amorphous InGaZnO4, Zn atom (neighbours O at 1.93, 1.99, 2.05 and 2.08 Å; H at 1.74 Å; nearest metal Zn at 3.09 Å; 1.74 Å from the defect) at an O vacancy holding two H (charge +1; as two H on metals; the missing O was bonded to 2 In, 1 Ga and 1 Zn; nearest metals In at 2.1 Å, Zn at 2.2 Å, Ga at 2.3 Å, In at 2.7 Å and Zn at 3.1 Å) by LAK on r2SCAN geometries (remark: a learned potential made the glass; the structure isn't a minimum in HSE06; this form is never the stable one in HSE06) => local s spin magnetization inside the PAW sphere -0.012 electrons, atomic p spin population (PAW sphere) 0.000 electrons, local d spin magnetization in the PAW sphere 0.086 electrons
In-Ga-Zn oxide (amorphous, 1:1:4 metal atomic ratio), Zn atom (neighbours O at 1.87, 2.01 and 2.17 Å; H at 1.63 Å; nearest metal Ga at 2.62 Å; 1.37 Å from the defect) at an O vacancy holding one H (charge 0; as H on metal; the missing O was bonded to 2 Ga and 2 Zn; nearest metals Zn at 1.4 Å, Ga at 1.9 Å, Ga at 2.3 Å, Zn at 2.6 Å and Zn at 3.0 Å) by r²SCAN (remark: a learned potential made the glass; this form is never the stable one in HSE06) => local s spin magnetization inside the PAW sphere -0.003 electrons, atomic p spin population (PAW sphere) 0.000 electrons, local d spin magnetization in the PAW sphere 0.021 electrons
amorphous Ga2O3, O atom (neighbours Ga at 1.85 Å (which has 4 O), Ga at 1.88 Å (4 O), Ga at 2.08 Å (5 O); 2.62 Å from the defect) at an O vacancy holding one H (charge 0; as H on metal; the missing O was bonded to 3 Ga; nearest metals Ga at 1.7 Å, Ga at 1.8 Å, Ga at 2.1 Å, Ga at 3.4 Å and Ga at 3.4 Å) by LAK on r2SCAN geometries (remark: a learned potential made the glass; this form is never the stable one in HSE06) => local s spin magnetization inside the PAW sphere 0.003 electrons, atomic p spin population (PAW sphere) 0.032 electrons
amorphous In-Ga-Zn oxide (In:Ga:Zn = 1:3:6), In atom (neighbours O at 2.08, 2.12, 2.14, 2.14 and 2.20 Å; nearest metal Zn at 3.24 Å; 4.13 Å from the defect) at interstitial H (charge 0; as H on metal; nearest metals Zn at 1.7 Å, Zn at 1.7 Å, Ga at 2.5 Å, Zn at 2.9 Å and In at 3.4 Å) by LAK on r2SCAN geometries (remark: a learned potential made the glass; the structure isn't a minimum in HSE06; this form is never the stable one in HSE06) => local s spin magnetization inside the PAW sphere -0.001 electrons, atomic p spin population (PAW sphere) 0.001 electrons, local d spin magnetization in the PAW sphere 0.001 electrons
In-Ga-Zn oxide (amorphous, 1:3:2 metal atomic ratio), O atom (neighbours Ga at 1.95 Å (which has 4 O), Zn at 2.01 Å (4 O), Zn at 2.11 Å (4 O), In at 2.21 Å (6 O); 2.56 Å from the defect) at interstitial H (charge 0; as H on metal; nearest metals Zn at 1.6 Å, Ga at 2.5 Å, Zn at 2.8 Å, Ga at 3.0 Å and In at 3.2 Å) by HSE06 on r2SCAN geometries (remark: a learned potential made the glass; the structure isn't a minimum in HSE06; this form is never the stable one in HSE06) => local s spin magnetization inside the PAW sphere 0.007 electrons, atomic p spin population (PAW sphere) 0.125 electrons
In-Ga-Zn oxide (amorphous, 4:1:1 metal atomic ratio), In atom (neighbours O at 2.09, 2.09, 2.11, 2.14 and 2.17 Å; nearest metal In at 3.14 Å; 2.36 Å from the defect) at an O vacancy (charge +1; the missing O was bonded to 3 In and 2 Zn; nearest metals In at 2.4 Å, Zn at 2.4 Å, In at 2.5 Å, Zn at 2.5 Å and In at 2.6 Å) by LAK on r2SCAN geometries (remark: a learned potential made the glass; it may ionize in a larger cell; this form is never the stable one in HSE06) => local s spin magnetization inside the PAW sphere 0.002 electrons, atomic p spin population (PAW sphere) 0.001 electrons, local d spin magnetization in the PAW sphere 0.002 electrons
a-GaZnO (Ga:Zn = 1:5), O atom (neighbours Ga at 1.87 Å (which has 4 O), Zn at 1.93 Å (3 O), Zn at 2.00 Å (3 O), Zn at 2.11 Å (4 O); 2.87 Å from the defect) at an O vacancy (charge +1; the missing O was bonded to 4 Zn; nearest metals Zn at 1.8 Å, Zn at 2.1 Å, Zn at 2.3 Å, Zn at 2.5 Å and Zn at 3.4 Å) by HSE06 on r2SCAN geometries (remark: a learned potential made the glass; this form is never the stable one in HSE06) => local s spin magnetization inside the PAW sphere 0.009 electrons, atomic p spin population (PAW sphere) 0.051 electrons
a-InZnO (In:Zn = 1:5), Zn atom (neighbours O at 1.97, 2.02, 2.03 and 2.10 Å; H at 1.67 Å; nearest metal Zn at 2.73 Å; 1.67 Å from the defect) at interstitial H (charge 0; as H on metal; nearest metals Zn at 1.7 Å, Zn at 1.7 Å, Zn at 2.5 Å, Zn at 2.9 Å and Zn at 3.0 Å) by LAK on r2SCAN geometries (remark: a learned potential made the glass; the structure isn't a minimum in HSE06; this form is never the stable one in HSE06) => local s spin magnetization inside the PAW sphere -0.007 electrons, atomic p spin population (PAW sphere) 0.012 electrons, local d spin magnetization in the PAW sphere 0.077 electrons
In-Ga-Zn oxide (amorphous, 1:4:1 metal atomic ratio), H atom (no metal; nearest O at 2.22 and 2.25 Å; H at 0.771 Å) at an O vacancy holding two H (charge +1; as H2; the missing O was bonded to 3 Ga; nearest metals Ga at 1.9 Å, Ga at 2.4 Å, Ga at 2.8 Å, Ga at 3.0 Å and Ga at 3.2 Å) by LAK on r2SCAN geometries (remark: a learned potential made the glass; this form is never the stable one in HSE06) => local s spin magnetization inside the PAW sphere 0.066 electrons
a-InGaO (In:Ga = 1:5), Ga atom (neighbours O at 1.88, 1.92, 1.93, 1.96 and 2.04 Å; nearest metal Ga at 2.87 Å; 5.18 Å from the defect) at interstitial H (charge 0; as a hydroxyl; nearest metals Ga at 2.1 Å, Ga at 2.4 Å, In at 2.7 Å, Ga at 2.7 Å and Ga at 3.3 Å) by LAK on r2SCAN geometries (remark: a learned potential made the glass; this form is never the stable one in HSE06) => local s spin magnetization inside the PAW sphere 0.004 electrons, atomic p spin population (PAW sphere) 0.003 electrons, local d spin magnetization in the PAW sphere 0.001 electrons
amorphous In-Ga-Zn oxide (In:Ga:Zn = 5:1:6), Zn atom (neighbours O at 1.92, 1.98 and 1.99 Å; H at 1.71 Å; nearest metal Zn at 3.01 Å; 1.71 Å from the defect) at an O vacancy holding two H (charge +1; as two H on metals; the missing O was bonded to 4 Zn; nearest metals Zn at 1.8 Å, Zn at 1.9 Å, Zn at 1.9 Å, Zn at 2.1 Å and Ga at 3.5 Å) by HSE06 on r2SCAN geometries (remark: a learned potential made the glass; the structure isn't a minimum in HSE06; this form is never the stable one in HSE06) => local s spin magnetization inside the PAW sphere 0.004 electrons, atomic p spin population (PAW sphere) 0.014 electrons, local d spin magnetization in the PAW sphere 0.017 electrons
a-GaZnO (Ga:Zn = 5:1), Ga atom (neighbours O at 1.89, 1.89, 1.91 and 1.93 Å; nearest metal Ga at 3.03 Å; 4.75 Å from the defect) at an O vacancy (charge +1; the missing O was bonded to 2 Ga and 1 Zn; nearest metals Ga at 1.7 Å, Ga at 2.5 Å, Zn at 2.8 Å, Ga at 3.4 Å and Ga at 3.6 Å) by r²SCAN (remark: a learned potential made the glass; it may ionize in a larger cell; this form is never the stable one in HSE06) => local s spin magnetization inside the PAW sphere 0.036 electrons, atomic p spin population (PAW sphere) 0.029 electrons, local d spin magnetization in the PAW sphere 0.011 electrons
a-InGaO (In:Ga = 3:1), H atom (neighbours In at 1.87 Å (which has 5 O), In at 1.92 Å (5 O); nearest O at 2.31 and 2.58 Å) at an O vacancy holding one H (charge 0; as H on metal; the missing O was bonded to 4 In; nearest metals In at 1.9 Å, In at 2.0 Å, In at 2.4 Å, In at 3.8 Å and In at 3.8 Å) by HSE06 on r2SCAN geometries (remark: a learned potential made the glass; it may ionize in a larger cell; this form is never the stable one in HSE06) => local s spin magnetization inside the PAW sphere 0.005 electrons
In-Ga-Zn oxide (amorphous, 4:2:3 metal atomic ratio), In atom (neighbours O at 2.08, 2.08, 2.10, 2.14 and 2.22 Å; nearest metal Zn at 2.97 Å; 3.18 Å from the defect) at interstitial H (charge 0; as H on metal; nearest metals Zn at 1.7 Å, In at 2.4 Å, Zn at 3.0 Å, In at 3.2 Å and Zn at 3.2 Å) by HSE06 on r2SCAN geometries (remark: a learned potential made the glass; the structure isn't a minimum in HSE06; this form is never the stable one in HSE06) => local s spin magnetization inside the PAW sphere -0.001 electrons, atomic p spin population (PAW sphere) -0.001 electrons, local d spin magnetization in the PAW sphere 0.000 electrons
amorphous In-Zn oxide (In:Zn = 1:3), In atom (neighbours O at 2.07, 2.11, 2.12, 2.17 and 2.17 Å; nearest metal Zn at 2.95 Å; 3.2 Å from the defect) at interstitial H (charge 0; as H on metal; nearest metals Zn at 1.9 Å, Zn at 2.2 Å, Zn at 2.7 Å, Zn at 2.7 Å and Zn at 2.9 Å) by HSE06 on r2SCAN geometries (remark: a learned potential made the glass; this form is never the stable one in HSE06) => local s spin magnetization inside the PAW sphere -0.001 electrons, atomic p spin population (PAW sphere) -0.001 electrons, local d spin magnetization in the PAW sphere 0.000 electrons
a-InZnO (In:Zn = 2:1), Zn atom (neighbours O at 1.85, 1.86 and 1.92 Å; nearest metal Zn at 3.07 Å; 2.48 Å from the defect) at an O vacancy (charge +1; the missing O was bonded to 1 In and 3 Zn; nearest metals Zn at 1.9 Å, Zn at 2.4 Å, In at 2.4 Å, Zn at 2.5 Å and In at 3.3 Å) by LAK on r2SCAN geometries (remark: a learned potential made the glass; this form is never the stable one in HSE06) => local s spin magnetization inside the PAW sphere 0.003 electrons, atomic p spin population (PAW sphere) 0.014 electrons, local d spin magnetization in the PAW sphere 0.013 electrons